DFT results

LDA predicts that a NaCl-type SrO–BaO superlattice with (110) orientation (repeating sequence of 2 then 1 cation planes, unstressed cell) (remark: not checked against measurements) has an energy relative to 0.667 rock-salt SrO + 0.333 rock-salt BaO of 46.6 meV per formula unit.